zinc monoxide (ZnO), platinum-for-zinc substitution, neutral defect with 2 unpaired electrons, Pt moved off its site, directionally averaged | r2SCAN + T-matrix and Boltzmann transport (remark: this method missed its lab check; leaves out scattering by the defect's spin or reorientation; rough, as an atom is too loosely held to be harmonic) | phonon thermal conductivity at 300 K and a defect density of 1 × 10¹⁷ cm⁻³ 48.0 W/mK | lattice component of the thermal conductivity at 300 K with 1 × 10¹⁸ defects per cm³ 47.0 W/mK | lattice thermal conductivity at 300 K for a defect concentration of 1 × 10¹⁹ cm⁻³ 41.0 W/mK | lattice heat conductivity for 1 × 10²⁰ defects per cubic centimetre at 300 K 23.1 W/mK | phonon thermal conductivity at 300 K and a defect density of 1 × 10²¹ cm⁻³ 6.53 W/mK
ZnInGaO4 (R3m), Mg on Zn's site, ordered model, neutral, 1e20 defects/cm³ | PBEsol (partly with r2SCAN force constants) + T-matrix and Boltzmann transport (remark: the same calculation in r2SCAN missed its lab check; the real, disordered material conducts heat much less well) | lattice thermal conductivity along the c axis at 300 K 16.3 W/mK
β-carborundum, gold-for-carbon substitution, defect charge +1, concentration 1e20 cm⁻³, carrier-phonon scattering not included | r2SCAN + T-matrix and Boltzmann transport (remark: this method missed its lab check on dopants that give free carriers; the defect's scattering is probably a little low; rough, as its electronic state depends on the k-points) | LTC at 300 K with the defect modelled solely by changes in interatomic force constants 252 W/mK
ZnTe (F-43m), Si on Zn's site, neutral, Si relaxed off the site, like an interstitial beside a vacancy, 1e20 defects/cm³ | PBEsol (partly with r2SCAN force constants) + T-matrix and Boltzmann transport (remark: the same calculation in r2SCAN missed its lab check) | LTC at 300 K with a 20 nm boundary MFP 2.14 W/mK | LTC at 300 K with a 100 nm boundary MFP 3.87 W/mK | LTC at 300 K with a 1000 nm boundary MFP 7.21 W/mK
alpha-aluminium oxide, interstitial nitrogen atom, defect charge +3, concentration 1e20 cm⁻³, carrier-phonon scattering not included | PBEsol (partly with r2SCAN force constants) + T-matrix and Boltzmann transport (remark: the same calculation in r2SCAN missed its lab check on dopants that give free carriers; the defect's scattering is probably a little low) | lattice thermal conductivity perpendicular to the c axis at 300 K 26.2 W/mK | lattice thermal conductivity along the c axis at 300 K 27.0 W/mK
β-Si3N4 (P63/m), S on N's site, 2c (on the threefold axis) N site, charge -1, no free-carrier scattering, 1e20 defects/cm³, averaged over directions | r2SCAN + T-matrix and Boltzmann transport (remark: this method missed its lab check on dopants that give free carriers; the defect's scattering is probably a little low; this method makes the pure crystal's conductivity far too high) | LTC at 300 K with the defect modelled solely by changes in interatomic force constants 114 W/mK
wurtzite GaN (P63mc), Li on Ga's site, neutral, 2 unpaired electrons, 1e20 defects/cm³, averaged over directions | PBEsol (partly with r2SCAN force constants) + T-matrix and Boltzmann transport (remark: the same calculation in r2SCAN missed its lab check; leaves out scattering by the defect's spin or reorientation; the change in the bonds probably reaches beyond the atoms calculated; from a small supercell, whose images affect the defect strongly; sensitive to a small gap between the defect's levels) | LTC at 300 K with a 20 nm boundary MFP 14.5 W/mK | LTC at 300 K with a 100 nm boundary MFP 28.7 W/mK | LTC at 300 K with a 1000 nm boundary MFP 51.4 W/mK
zinc monoselenide (ZnSe), boron-for-selenium substitution, q = -1, 2 unpaired spins, without phonon-carrier scattering | PBEsol (partly with r2SCAN force constants) + T-matrix and Boltzmann transport (remark: the same calculation in r2SCAN missed its lab check on dopants that give free carriers; the defect's scattering is probably a little low; leaves out scattering by the defect's spin or reorientation; from a small supercell, whose images affect the defect strongly) | phonon thermal conductivity at 300 K and a defect density of 1 × 10¹⁷ cm⁻³ 18.1 W/mK | lattice component of the thermal conductivity at 300 K with 1 × 10¹⁸ defects per cm³ 18.1 W/mK | lattice thermal conductivity at 300 K for a defect concentration of 1 × 10¹⁹ cm⁻³ 17.5 W/mK | lattice heat conductivity for 1 × 10²⁰ defects per cubic centimetre at 300 K 13.7 W/mK | phonon thermal conductivity at 300 K and a defect density of 1 × 10²¹ cm⁻³ 6.54 W/mK
monoclinic gallia, cadmium-for-gallium substitution, direction-averaged, octahedral Ga position, defect charge -1, N_defect = 1 x 10^20 cm^-3, carrier scattering of phonons omitted | HSE06 (partly with r2SCAN force constants) + T-matrix and Boltzmann transport (remark: the same calculation in r2SCAN missed its lab check on dopants that give free carriers) | phonon thermal conductivity at 300 K with the defect's mass mismatch but unchanged force constants 15.7 W/mK
bixbyite indium sesquioxide, interstitial nickel atom, q = +2, 2 unpaired spins, without phonon-carrier scattering | r2SCAN + T-matrix and Boltzmann transport (remark: this method missed its lab check on dopants that give free carriers; the defect's scattering is probably a little low; leaves out scattering by the defect's spin or reorientation) | phonon thermal conductivity at 300 K and a defect density of 1 × 10¹⁷ cm⁻³ 13.4 W/mK | lattice component of the thermal conductivity at 300 K with 1 × 10¹⁸ defects per cm³ 13.4 W/mK | lattice thermal conductivity at 300 K for a defect concentration of 1 × 10¹⁹ cm⁻³ 13.1 W/mK | lattice heat conductivity for 1 × 10²⁰ defects per cubic centimetre at 300 K 11.4 W/mK | phonon thermal conductivity at 300 K and a defect density of 1 × 10²¹ cm⁻³ 7.21 W/mK
cassiterite (tin(IV) oxide), chromium-for-tin substitution, neutral defect with 2 unpaired electrons, directionally averaged | HSE06 (partly with r2SCAN force constants) + T-matrix and Boltzmann transport (remark: the same calculation in r2SCAN missed its lab check; leaves out scattering by the defect's spin or reorientation) | phonon thermal conductivity at 300 K and a defect density of 1 × 10¹⁷ cm⁻³ 47.7 W/mK | lattice component of the thermal conductivity at 300 K with 1 × 10¹⁸ defects per cm³ 47.6 W/mK | lattice thermal conductivity at 300 K for a defect concentration of 1 × 10¹⁹ cm⁻³ 46.7 W/mK | lattice heat conductivity for 1 × 10²⁰ defects per cubic centimetre at 300 K 40.2 W/mK | phonon thermal conductivity at 300 K and a defect density of 1 × 10²¹ cm⁻³ 22.0 W/mK